DFT results

ZrGa2-type Al2Ti (-2.4% biaxial strain in the (001) plane) was studied in PBE (remark: without LO-TO splitting), where its top optical phonon equals 366 cm-1.